Relaxed structures from a DFT study of interstitial Mg at the perfect screw dislocation in Si (Fd-3m)

They can include metastable forms and reference structures, such as a clean host or a free molecule. Learned potentials proposed many of the starting structures, and made any amorphous part.

The defect in the dipole's cell (MgSi576, charge +1, net moment 1 μB), relaxed in r2SCAN:
577
Lattice="20.3435 -18.8596 1.9249 19.8426 18.8596 -1.9245 0 0 15.3992" pbc="T T T"
Si 28.895 9.818 -0.956
Si 13.287 8.967 -0.691
Si 26.66 9.079 -0.735
Si 13.28 6.611 -0.626
Si 15.506 9.773 -0.552
Si 24.413 13.013 -0.575
Si 17.763 5.878 -0.461
Si 24.437 5.93 -0.535
Si 19.98 6.687 -0.451
Si 19.974 9.043 -0.493
Si 22.195 9.849 -0.535
Si 15.508 12.131 -0.519
Si 22.191 12.207 -0.483
Si 17.725 12.935 -0.443
Si 17.79 3.524 -0.321
Si 17.706 15.29 -0.311
Si 19.916 16.107 -0.29
Si 13.571 -0.452 0.048
Si 26.713 -0.365 0.037
Si 15.735 0.365 -0.029
Si 39.066 0.389 0.01
Si 19.854 18.458 -0.043
Si 5.599 0.443 0.081
Si 24.655 -3.501 0.404
Si 13.506 -2.81 0.359
Si 28.849 0.55 0.446
Si 5.489 2.787 0.359
Si 34.541 3.484 0.392
Si 32.321 2.674 0.528
Si 11.321 -3.7 0.643
Si 26.883 -2.699 0.552
Si 7.721 3.51 0.608
Si 11.31 -6.019 0.718
Si 7.713 5.884 0.704
Si 29.151 -6.668 0.841
Si 30.019 6.675 0.849
Si 30.025 9.035 0.922
Si 9.058 -6.683 1.044
Si 9.929 9.017 0.971
Si 9.928 6.653 1.05
Si 31.365 -5.896 1.18
Si 27.767 6.012 1.173
Si 12.164 9.763 1.189
Si 25.545 9.856 1.236
Si 31.362 -3.518 1.269
Si 12.205 2.679 1.35
Si 27.717 3.693 1.28
Si 14.411 5.844 1.344
Si 25.547 12.219 1.299
Si 6.765 -2.662 1.379
Si 16.632 6.647 1.439
Si 23.321 6.711 1.403
Si 16.628 9.003 1.389
Si 23.319 9.069 1.371
Si 18.848 9.808 1.432
Si 14.385 12.914 1.393
Si 4.547 -3.484 1.5
Si 33.593 -2.796 1.53
Si 25.543 2.799 1.54
Si 14.426 3.487 1.491
Si 21.102 5.907 1.48
Si 18.841 12.163 1.476
Si 21.058 12.971 1.465
Si 10.287 -0.548 1.603
Si 18.913 2.737 1.637
Si 21.123 3.551 1.615
Si 21.032 15.324 1.606
Si 33.512 -0.453 1.841
Si 25.504 0.446 1.85
Si 23.341 -0.383 1.92
Si 2.201 0.418 1.907
Si 12.406 0.355 1.883
Si 18.988 0.387 1.903
Si 35.727 0.365 1.922
Si 16.781 -0.431 1.953
Si 6.678 -0.338 2.028
Si 19.162 -16.119 2.181
Si 21.373 -15.304 2.202
Si 21.281 -3.539 2.21
Si 16.833 -2.783 2.186
Si 21.352 -12.949 2.332
Si 19.092 -6.698 2.338
Si 21.311 -5.893 2.35
Si 14.621 -3.588 2.29
Si 23.492 -2.724 2.259
Si 35.667 2.709 2.267
Si 4.364 3.576 2.285
Si 16.891 -12.214 2.373
Si 23.57 -12.146 2.408
Si 16.881 -9.857 2.424
Si 23.569 -9.789 2.441
Si 19.103 -9.054 2.381
Si 14.635 -5.942 2.42
Si 14.669 -13.015 2.466
Si 25.794 -6.627 2.516
Si 10.157 -2.772 2.511
Si 12.418 -9.088 2.622
Si 25.789 -8.983 2.579
Si 12.419 -6.739 2.63
Si 28.049 -3.496 2.593
Si 31.16 3.494 2.564
Si 28.031 -5.864 2.705
Si 8.815 2.868 2.655
Si 31.157 5.858 2.7
Si 8.713 0.563 2.932
Si 28.768 0.576 2.942
Si 28.895 9.834 2.9
Si 7.937 -5.864 3.035
Si 11.061 5.849 3.043
Si 32.514 -6.745 3.104
Si 28.91 2.889 3.104
Si 26.662 9.086 3.14
Si 7.949 -3.495 3.155
Si 30.257 -2.771 3.218
Si 11.063 3.483 3.183
Si 13.286 6.633 3.228
Si 26.655 6.731 3.152
Si 13.282 8.994 3.161
Si 24.435 5.941 3.327
Si 15.507 9.781 3.298
Si 22.193 9.842 3.311
Si 15.502 12.137 3.33
Si 24.411 13 3.265
Si 34.718 -3.59 3.449
Si 17.757 5.87 3.386
Si 19.976 6.679 3.395
Si 19.972 9.036 3.354
Si 22.189 12.199 3.362
Si 17.721 12.941 3.408
Si 3.398 -2.717 3.484
Si 15.564 2.699 3.474
Si 17.779 3.514 3.525
Si 24.438 3.588 3.462
Si 17.698 15.296 3.542
Si 36.931 -2.784 3.554
Si 22.233 2.772 3.564
Si 19.909 16.109 3.566
Si 26.736 -0.344 3.748
Si 3.244 -0.377 3.823
Si 36.892 -0.431 3.794
Si 15.608 0.357 3.829
Si 22.285 0.422 3.827
Si 39.094 0.387 3.841
Si 19.839 18.458 3.836
Si 13.382 -0.458 3.93
Si 20.098 -0.402 3.856
Si 5.409 0.437 3.9
Si 32.509 0.365 3.868
Si 22.498 -16.092 4.101
Si 18.04 -15.34 4.14
Si 17.952 -3.568 4.126
Si 20.163 -2.753 4.104
Si 24.636 -3.49 4.246
Si 13.493 -2.802 4.208
Si 30.401 -0.56 4.153
Si 5.475 2.795 4.21
Si 18.014 -12.984 4.277
Si 24.69 -12.93 4.335
Si 20.233 -12.177 4.268
Si 20.225 -9.82 4.308
Si 15.758 -6.724 4.332
Si 22.439 -6.658 4.3
Si 17.976 -5.922 4.257
Si 34.529 3.493 4.252
Si 13.546 -12.236 4.436
Si 15.762 -9.08 4.365
Si 22.447 -9.017 4.351
Si 24.661 -5.852 4.396
Si 26.855 -2.671 4.368
Si 32.308 2.687 4.393
Si 26.913 -12.15 4.507
Si 13.543 -9.884 4.501
Si 26.914 -9.796 4.519
Si 11.261 -3.524 4.458
Si 7.66 3.685 4.495
Si 11.269 -5.898 4.554
Si 7.672 6.003 4.569
Si 29.152 -6.688 4.694
Si 30.021 6.663 4.689
Si 29.143 -9.046 4.766
Si 9.933 9.022 4.821
Si 30.023 9.024 4.765
Si 9.053 -6.663 4.902
Si 9.924 6.665 4.895
Si 31.404 -6.025 5.015
Si 27.797 5.917 5.03
Si 31.419 -3.705 5.085
Si 27.791 3.554 5.123
Si 12.164 9.767 5.063
Si 25.532 9.876 5.089
Si 6.775 -2.695 5.199
Si 12.215 2.65 5.228
Si 14.41 5.833 5.193
Si 16.629 9 5.237
Si 23.312 9.075 5.223
Si 25.534 12.229 5.155
Si 4.554 -3.502 5.339
Si 14.435 3.471 5.346
Si 21.094 5.912 5.331
Si 16.633 6.642 5.289
Si 23.31 6.72 5.253
Si 18.851 9.807 5.28
Si 18.846 12.164 5.322
Si 14.386 12.911 5.252
Si 21.066 12.973 5.312
Si 33.602 -2.813 5.379
Si 25.571 2.796 5.38
Si 8.693 0.532 5.453
Si 18.902 2.739 5.485
Si 21.11 3.557 5.464
Si 21.043 15.329 5.451
Si 33.671 -0.455 5.699
Si 6.574 -0.371 5.733
Si 18.968 0.388 5.73
Si 25.641 0.45 5.668
Si 16.779 -0.433 5.758
Si 23.432 -0.373 5.764
Si 2.201 0.415 5.809
Si 35.835 0.362 5.773
Si 12.304 0.325 5.877
Si 19.172 -16.123 6.026
Si 21.382 -15.312 6.048
Si 16.827 -2.783 6.027
Si 14.617 -3.592 6.135
Si 21.286 -3.531 6.063
Si 23.5 -2.715 6.113
Si 35.682 2.703 6.107
Si 4.361 3.574 6.141
Si 21.358 -12.957 6.181
Si 16.889 -12.208 6.226
Si 19.103 -9.049 6.233
Si 19.094 -6.693 6.192
Si 21.313 -5.887 6.201
Si 14.668 -13.01 6.325
Si 23.576 -12.154 6.258
Si 16.882 -9.852 6.276
Si 23.568 -9.799 6.289
Si 14.635 -5.946 6.261
Si 12.412 -9.084 6.444
Si 25.795 -9.018 6.422
Si 12.411 -6.728 6.432
Si 25.787 -6.657 6.357
Si 28.009 -3.509 6.404
Si 8.824 2.755 6.362
Si 31.131 3.49 6.43
Si 28.012 -5.875 6.546
Si 10.167 -2.881 6.505
Si 30.384 -0.593 6.65
Si 31.141 5.858 6.552
Si 28.893 9.82 6.745
Si 10.27 -0.576 6.782
Si 7.921 -5.86 6.894
Si 30.256 -2.898 6.924
Si 11.044 5.846 6.886
Si 32.512 -6.742 6.995
Si 7.919 -3.495 7.034
Si 28.912 2.792 7.046
Si 11.031 3.478 7.005
Si 26.649 6.735 6.962
Si 13.287 8.965 7.01
Si 26.658 9.082 6.97
Si 13.281 6.61 7.074
Si 15.507 9.772 7.147
Si 24.414 13.011 7.126
Si 17.763 5.879 7.24
Si 24.433 5.942 7.166
Si 19.974 9.043 7.207
Si 22.195 9.849 7.165
Si 15.508 12.129 7.18
Si 22.191 12.207 7.217
Si 34.713 -3.595 7.304
Si 3.418 -2.719 7.325
Si 15.581 2.707 7.334
Si 24.438 3.59 7.29
Si 19.981 6.687 7.25
Si 17.725 12.933 7.256
Si 36.923 -2.785 7.414
Si 22.232 2.772 7.403
Si 17.791 3.525 7.382
Si 17.706 15.288 7.388
Si 19.916 16.106 7.41
Si 32.402 0.319 7.574
Si 22.274 0.42 7.64
Si 13.573 -0.451 7.749
Si 3.376 -0.376 7.682
Si 20.072 -0.402 7.689
Si 26.645 -0.381 7.687
Si 36.875 -0.436 7.687
Si 15.737 0.366 7.672
Si 39.064 0.386 7.713
Si 19.853 18.457 7.658
Si 5.6 0.442 7.782
Si 28.757 0.56 7.856
Si 22.492 -16.091 7.963
Si 18.048 -15.336 7.984
Si 17.943 -3.563 7.974
Si 20.154 -2.752 7.951
Si 18.018 -12.983 8.124
Si 20.236 -12.178 8.113
Si 22.438 -6.664 8.148
Si 17.968 -5.919 8.107
Si 24.639 -3.509 8.092
Si 13.507 -2.81 8.06
Si 5.489 2.786 8.059
Si 34.531 3.472 8.087
Si 24.692 -12.931 8.195
Si 20.226 -9.823 8.156
Si 15.756 -9.079 8.215
Si 22.446 -9.02 8.198
Si 15.749 -6.722 8.184
Si 24.66 -5.867 8.241
Si 26.858 -2.703 8.232
Si 32.313 2.645 8.203
Si 13.531 -12.225 8.287
Si 13.528 -9.861 8.348
Si 11.322 -3.699 8.344
Si 7.72 3.509 8.308
Si 26.907 -12.132 8.405
Si 26.91 -9.782 8.396
Si 11.31 -6.018 8.418
Si 7.713 5.884 8.404
Si 29.147 -6.68 8.536
Si 30.02 6.674 8.543
Si 29.146 -9.042 8.617
Si 30.026 9.034 8.62
Si 9.058 -6.681 8.744
Si 9.928 9.016 8.671
Si 9.928 6.652 8.75
Si 31.369 -5.93 8.872
Si 31.366 -3.566 8.946
Si 27.747 3.685 8.939
Si 27.77 6.007 8.868
Si 12.164 9.759 8.892
Si 25.547 9.855 8.941
Si 14.41 5.846 9.046
Si 25.548 12.219 9.003
Si 6.766 -2.663 9.079
Si 12.205 2.679 9.05
Si 16.632 6.647 9.139
Si 23.321 6.716 9.104
Si 16.628 9.003 9.09
Si 23.319 9.072 9.074
Si 18.848 9.808 9.132
Si 14.385 12.909 9.093
Si 4.548 -3.485 9.201
Si 33.585 -2.811 9.23
Si 25.558 2.821 9.218
Si 14.425 3.488 9.193
Si 21.103 5.909 9.183
Si 18.841 12.163 9.176
Si 21.058 12.97 9.165
Si 10.288 -0.548 9.303
Si 18.916 2.738 9.34
Si 21.127 3.553 9.317
Si 21.032 15.324 9.306
Si 33.476 -0.468 9.521
Si 25.483 0.472 9.505
Si 23.333 -0.383 9.615
Si 2.2 0.417 9.608
Si 12.407 0.356 9.583
Si 18.986 0.389 9.609
Si 35.702 0.356 9.616
Si 16.781 -0.43 9.658
Si 6.679 -0.338 9.729
Si 19.161 -16.122 9.881
Si 21.372 -15.305 9.902
Si 21.279 -3.539 9.909
Si 16.834 -2.783 9.887
Si 21.35 -12.951 10.033
Si 19.091 -6.699 10.038
Si 21.31 -5.894 10.049
Si 14.621 -3.587 9.991
Si 23.491 -2.725 9.954
Si 35.658 2.7 9.963
Si 4.364 3.576 9.985
Si 16.886 -12.218 10.072
Si 23.568 -12.149 10.108
Si 16.878 -9.86 10.123
Si 23.566 -9.792 10.14
Si 19.101 -9.056 10.081
Si 14.635 -5.942 10.12
Si 14.663 -13.024 10.161
Si 25.788 -6.637 10.211
Si 10.157 -2.771 10.211
Si 31.167 3.474 10.246
Si 12.418 -9.088 10.322
Si 25.786 -8.99 10.277
Si 12.42 -6.739 10.33
Si 28.026 -3.515 10.266
Si 28.025 -5.879 10.4
Si 28.813 0.503 10.352
Si 8.815 2.869 10.355
Si 31.156 5.843 10.389
Si 8.713 0.563 10.632
Si 28.898 9.833 10.599
Si 7.938 -5.864 10.736
Si 11.06 5.85 10.744
Si 32.514 -6.75 10.808
Si 28.921 2.829 10.759
Si 26.661 6.721 10.847
Si 26.667 9.081 10.845
Si 7.949 -3.495 10.855
Si 30.242 -2.832 10.874
Si 11.062 3.484 10.883
Si 13.285 6.635 10.93
Si 13.28 8.997 10.866
Si 24.438 5.942 11.028
Si 15.506 9.781 10.999
Si 22.192 9.842 11.013
Si 15.502 12.137 11.031
Si 24.411 13.002 10.966
Si 34.718 -3.595 11.147
Si 24.455 3.589 11.15
Si 17.756 5.871 11.087
Si 19.975 6.681 11.096
Si 19.971 9.037 11.055
Si 22.189 12.199 11.064
Si 17.72 12.941 11.108
Si 3.398 -2.717 11.183
Si 15.564 2.699 11.174
Si 17.779 3.515 11.225
Si 17.697 15.297 11.241
Si 36.929 -2.786 11.252
Si 26.747 -0.394 11.344
Si 22.246 2.773 11.264
Si 19.908 16.11 11.264
Si 3.244 -0.377 11.522
Si 36.878 -0.433 11.488
Si 15.605 0.358 11.531
Si 22.294 0.423 11.528
Si 39.085 0.386 11.537
Si 19.836 18.459 11.531
Si 13.381 -0.458 11.631
Si 20.104 -0.403 11.561
Si 32.492 0.348 11.571
Si 5.409 0.438 11.6
Si 30.383 -0.624 11.691
Si 22.498 -16.092 11.801
Si 18.034 -15.345 11.838
Si 17.953 -3.569 11.826
Si 20.166 -2.754 11.805
Si 24.635 -3.498 11.939
Si 13.492 -2.802 11.909
Si 5.475 2.796 11.91
Si 18.01 -12.988 11.976
Si 24.69 -12.93 12.035
Si 20.23 -12.18 11.967
Si 20.223 -9.822 12.008
Si 15.757 -6.726 12.032
Si 22.439 -6.66 11.999
Si 17.976 -5.924 11.957
Si 34.525 3.484 11.951
Si 13.544 -12.245 12.133
Si 15.76 -9.084 12.064
Si 22.446 -9.019 12.05
Si 24.664 -5.859 12.095
Si 26.861 -2.696 12.065
Si 32.299 2.677 12.088
Si 26.913 -12.15 12.207
Si 13.541 -9.89 12.199
Si 26.914 -9.795 12.219
Si 11.261 -3.524 12.158
Si 7.66 3.686 12.195
Si 11.269 -5.898 12.254
Si 7.672 6.005 12.269
Si 29.152 -6.686 12.392
Si 30.039 6.66 12.384
Si 29.143 -9.045 12.466
Si 9.932 9.026 12.523
Si 30.025 9.024 12.463
Si 9.054 -6.664 12.602
Si 9.924 6.668 12.596
Si 31.403 -6.018 12.717
Si 27.819 5.924 12.73
Si 31.419 -3.695 12.777
Si 27.816 3.543 12.834
Si 12.161 9.778 12.767
Si 25.532 9.875 12.787
Si 6.775 -2.694 12.899
Si 12.214 2.649 12.927
Si 14.41 5.833 12.893
Si 16.628 9.001 12.938
Si 23.313 9.073 12.924
Si 25.534 12.229 12.854
Si 4.554 -3.501 13.039
Si 14.434 3.471 13.046
Si 21.096 5.911 13.031
Si 16.631 6.642 12.989
Si 23.312 6.716 12.955
Si 18.85 9.808 12.98
Si 18.846 12.165 13.022
Si 14.387 12.914 12.953
Si 21.065 12.974 13.013
Si 33.604 -2.815 13.078
Mg 28.477 0.777 13.092
Si 25.579 2.794 13.079
Si 8.693 0.533 13.152
Si 18.906 2.738 13.183
Si 21.115 3.556 13.162
Si 21.042 15.331 13.151
Si 33.661 -0.459 13.405
Si 6.574 -0.371 13.433
Si 18.97 0.387 13.431
Si 25.67 0.436 13.357
Si 16.78 -0.434 13.457
Si 23.442 -0.396 13.461
Si 2.2 0.417 13.506
Si 35.828 0.362 13.47
Si 12.302 0.325 13.577
Si 19.169 -16.123 13.725
Si 21.381 -15.312 13.747
Si 16.827 -2.784 13.726
Si 14.617 -3.593 13.834
Si 21.289 -3.533 13.764
Si 23.512 -2.732 13.818
Si 35.68 2.702 13.807
Si 4.361 3.576 13.84
Si 21.357 -12.956 13.88
Si 16.887 -12.213 13.925
Si 19.102 -9.051 13.933
Si 19.095 -6.694 13.892
Si 21.316 -5.889 13.902
Si 14.664 -13.017 14.023
Si 23.577 -12.153 13.958
Si 16.88 -9.855 13.975
Si 23.57 -9.796 13.989
Si 14.635 -5.947 13.96
Si 12.414 -9.086 14.143
Si 25.798 -9.014 14.122
Si 12.412 -6.729 14.131
Si 25.793 -6.651 14.059
Si 28.016 -3.497 14.11
Si 8.824 2.755 14.062
Si 31.155 3.495 14.13
Si 28.019 -5.867 14.246
Si 10.166 -2.881 14.204
Si 31.147 5.863 14.257
Si 10.268 -0.576 14.481
Si 30.428 -0.547 14.492
Si 7.92 -5.86 14.594
Si 30.265 -2.868 14.615
Si 11.044 5.846 14.586
Si 32.508 -6.725 14.703
Si 7.918 -3.495 14.733
Si 11.031 3.479 14.705
Si 26.652 6.727 14.661
Si 28.961 2.798 14.842
Si 34.716 -3.592 15.005
Si 3.417 -2.717 15.025
Si 15.581 2.706 15.031
Si 24.444 3.575 15.001
Si 36.925 -2.782 15.113
Si 22.233 2.769 15.1
Si 22.29 0.418 15.341
Si 32.447 0.356 15.307
Si 3.375 -0.374 15.38
Si 20.082 -0.405 15.383
Si 36.878 -0.433 15.383
Si 22.492 -16.089 15.661
Si 18.047 -15.337 15.683
Si 17.944 -3.564 15.673
Si 20.157 -2.754 15.651
Si 18.018 -12.983 15.823
Si 20.236 -12.177 15.812
Si 22.443 -6.66 15.85
Si 17.969 -5.919 15.806
Si 24.693 -12.928 15.895
Si 20.228 -9.821 15.856
Si 15.757 -9.079 15.915
Si 22.449 -9.017 15.898
Si 15.749 -6.722 15.883
Si 24.668 -5.861 15.944
Si 13.537 -12.225 15.987
Si 13.529 -9.861 16.048
Si 26.908 -12.128 16.105
Si 26.913 -9.777 16.097
Si 29.148 -9.033 16.318
